According to r²SCAN, Nb6GaGe (space group Pm-3) has an electronic density of states near the Fermi level (within about 0.4 eV) of 1.116 states/eV per atom and an alloy formation enthalpy from the Pm-3n parent compounds Nb3Ge and Nb3Ga of -0.104 meV atom⁻¹.
At the r²SCAN+SOC level, tetragonal Pt8Sn (space group I4/mmm) (remark: doubtful: it includes the strain energy of another functional's geometry) shows an E_f of -0.1 eV atom⁻¹.
At the DFT-LDA level, the (110) facet of tetragonal Mg5Zn (space group P4/mmm) (t_film = 4.5 Å) shows a calculated band gap of 0.0 eV.
At the r²SCAN+rVV10 level, a two-dimensional (2D) nanosheet of monoclinic Bi2Sb2STe5 (space group P2/m) (1-layer) (remark: doubtful: it includes the strain energy of another functional's geometry) shows an E_f of -0.2 eV atom⁻¹.